First-principles data

With optB88-vdW//rev-vdW-DF2, we obtain for the reaction 1/2 [RhCl(CO)2]2(g) + HCHO(g) → Rh(s) + 3 CO(g) + 1/2 H2(g) + HCl(g) (remark: this method missed its lab check, putting depositions too far uphill) an electronic energy change of the reaction, ΔE of 2.00 eV, a Gibbs reaction energy at 200 °C, all gases at 1 bar each of -0.24 eV, a Gibbs reaction energy at 300 °C, all gases at 1 bar each of -0.64 eV and a Gibbs reaction energy at 400 °C, all gases at 1 bar each of -1.05 eV.